Calculated properties

Q: What does r²SCAN give for the (100) Cu3Pd8 surface [C2/m, monoclinic] (8.3 Å thick layer)?
A: The mean NN distance is 2.632 angstrom, the slab thickness between the outermost nuclei is 7.677 angstrom and the separation of the closest pair of atoms is 2.588 angstrom.

Task: estimate the PBEsol result for a neutral vacancy on the Pt sublattice (site 3 of 4) in AuPt9V2 [P4/mmm, tetragonal] (24-atom supercell) (remark: doubtful).
Answer: M_tot per cell 0.830 μ_B

Q: What does PBEsol give for the (010) Bi2AsS2 surface [C2/m, monoclinic] (6.1 Å thick layer)?
A: The ionization potential is 4.89 eV.

Task: estimate the PBEsol result for Sr2Pt4Ga3Sn [P-4m2].
Answer: DOS within ~0.4 eV of EF 0.482 states/eV per atom

Q: What does PBEsol give for hexagonal Pt3U?
A: The net spin moment is 0.32 μB/atom.

Q: What does HSE06 give for KAlSe2 [C2/c]?
A: The median ħω of optical transitions is 7.485 eV.

Q: What does SOGGA11-X give for neutral antisite Se on the Pb sublattice (site 4 of 6) in SnPb6Se4Te3 [Cm, monoclinic] (42-atom supercell) (remark: doubtful)?
A: The computed largest gap near EF is 1.556 eV and the computed HOMO-LUMO energy gap ΔEHL is 1.556 eV.

Task: estimate the PBEsol result for Cs2Cu2SSe [Amm2].
Answer: incompressibility 17 GPa

Q: What does PBEsol give for the (010) Zr3Fe2Si4 surface [C2/m, monoclinic] (5.8 Å thick layer)?
A: The net spin moment is 0.26 μB/atom.

Q: What does LDA give for a two-dimensional structure of 2H-WTe2 (1-layer)?
A: The ionization potential is 4.95 eV.

Task: estimate the PBEsol result for AlCuAgTi [P4mm, tetragonal].
Answer: DOS within ~0.4 eV of EF 0.682 states/eV per atom

Task: estimate the r2SCAN+rVV10 result for Pb replacing Ga (next to 1 In and 3 Se) in ordered In0.5Ga0.5Se [P-6m2, hexagonal] (1 out of 12) (remark: doubtful: it includes the strain energy of another functional's geometry).
Answer: substitution energy 1.30 eV

Task: estimate the PET-OMat-S+D3(BJ) (machine-learned potential) result for InSbSSe2 [P3m1, trigonal].
Answer: G_VRH 15.16 GPa, E_VRH 40.27 GPa, elastic stiffness c11 78.38 GPa, elastic stiffness c12 36.03 GPa, elastic stiffness c13 21.65 GPa and elastic stiffness c33 50.22 GPa

Q: What does r²SCAN give for neutral antisite N on the P sublattice (site 1 of 4) in Al6NP4As [Pm, monoclinic] (24-site supercell, all Δμ = 0 relative to the elemental phases)?
A: The formation energy is 0.24 eV.

Task: estimate the PBEsol+DMFT result for a (0001) slab of Co4Fe (parent-cubic {111} orientation, thickness of about 8 Å, with replacement of the outermost cobalt by nickel).
Answer: computed band-gap energy 0.00 eV

Q: What does PBEsol+D3 give for Cl replacing S (site 1 of 2) in SnCdAg2S3Se [Cm, monoclinic] (with 8.33% chlorine)?
A: The computed largest gap near EF is 0.251 eV and the computed HOMO-LUMO energy gap ΔEHL is 0.000 eV.

Q: What does LDA give for the (110) VTi3 surface [Cmcm, orthorhombic] (10.8 Å thick layer)?
A: The vacuum work function is 3.63 eV.

Task: estimate the PBEsol result for the (110) surface of BaInTaO5 [C2/c] (11.0 Å film).
Answer: electron affinity 2.83 eV

Q: What does TM give for neutral antisite Te on the Mo sublattice (next to 6 Te) in ordered W0.25Mo0.75S0.5Te1.5 [Imm2, orthorhombic] (24-site supercell, all Δμ = 0 relative to the elemental phases) (remark: doubtful: it includes the strain energy of another functional's geometry)?
A: The formation energy is 3.14 eV.

Q: What does HSE06 give for a neutral Cd vacancy in MgCd2SSe2 [Immm] (30-atom cell)?
A: The computed largest gap near EF is 1.369 eV and the computed HOMO-LUMO energy gap ΔEHL is 0.000 eV.

Q: What does rVV10 give for a neutral vacancy on the S sublattice (site 2 of 3) in ordered TiPtS1.5Se2.5 [Pm, monoclinic] (24-atom supercell)?
A: The DOS within ~0.4 eV of EF is 0.424 states/eV per atom.

Q: What does r²SCAN give for a neutral Zn vacancy (site 3 of 4) in Cd3Zn4O7 [R3m] (42-atom cell)?
A: The computed HOMO-LUMO energy gap ΔEHL is 0.000 eV.

Task: estimate the HISS result for the (110) Zn4AuPt3 surface [P4/mmm, tetragonal] (8.1 Å thick layer) (remark: doubtful: it includes the strain energy of another functional's geometry).
Answer: surface energy γ 1.62 J/m²

Q: What does r²SCAN give for the (010) Rh5Si3 surface [Pbam, orthorhombic] (10.1 Å thick layer)?
A: The vacuum work function is 4.30 eV.

Q: What does HSE06+D3(BJ) give for ScSiSe3 [R-3] (remark: doubtful: it includes the strain energy of another functional's geometry)?
A: The ΔEf is -1.23 eV atom⁻¹.

Q: What does DD-r2SCANH give for Ge replacing Bi in InBiO3 [R3c, rhombohedral] (1 out of 8) (remark: doubtful)?
A: The computed largest gap near EF is 2.646 eV.

Q: What does HISS give for Al substituting for Ge in SrLaAuGe [F-43m] (1 in 8)?
A: The DOS within ~0.4 eV of EF is 0.205 states/eV per atom.

Q: What does HISS give for the (100) SrGeOSe2 surface [P2_12_12_1, orthorhombic] (4.6 Å thick layer) (remark: doubtful: it includes the strain energy of another functional's geometry)?
A: The surface energy γ is 0.35 J/m².

Q: What does LDA give for In5Se8 [I-4m2]?
A: The DOS within ~0.4 eV of EF is 0.569 states/eV per atom.

Q: What does r2SCAN+D3(BJ) give for a neutral C vacancy in RbAg3CdC6N6 [P312] (34-atom cell)?
A: The computed largest gap near EF is 1.963 eV and the computed HOMO-LUMO energy gap ΔEHL is 1.963 eV.

Task: estimate the PET-MAD-S 1.6 (machine-learned potential) result for Ga4Au3CuSc4 [Pm, monoclinic].
Answer: ΔEf -0.74 eV atom⁻¹

Task: estimate the r²SCAN result for Cu3Pt2Sc3 [P-62m, hexagonal].
Answer: lattice constant a 6.622 angstrom, lattice parameter c 3.603 angstrom, density 8.683 g/cm3, mean NN distance 2.637 angstrom and avg. distance from Pt to its 9 NNs 2.713 angstrom